First-principles data

Calculations on a Pr-for-Ba substitution (PrBa) in monoclinic BaSi(PO4)2 (space group C2/m) with r2SCAN with HSE06 band edges (remark: 4f levels left out) yield a trap level E_t − E_v (2-/3-) of 7.35 eV and a trap depth E_c − E_t (2-/3-) of 0.05 eV.

Calculations on hexagonal Ba5Sb3 (space group P63/mcm) with r2SCAN+rVV10 yield an effective hole mass parallel to the ab plane of 1.9 m₀ and a hole effective mass along c of 9.8 m₀.